Calculated properties

According to r²SCAN, monoclinic Ni9Hf7Ti2 [No. 8] (remark: doubtful: the cell and its end members may not have kept one structure) has a ΔH_mix relative to NiTi (P31m) and NiHf (P31m) of 11.34 meV atom⁻¹.